Simulation summary

rhombohedral LaAlO3, point defect Co_{Al} by r2SCAN => minimum Co–O interatomic distance in charge state -1 2.02 Å, displacement of Co from the lattice site in charge state -1 0.00 Å, minimum Co–O interatomic distance in charge state -2 2.06 Å, displacement of Co from the lattice site in charge state -2 0.00 Å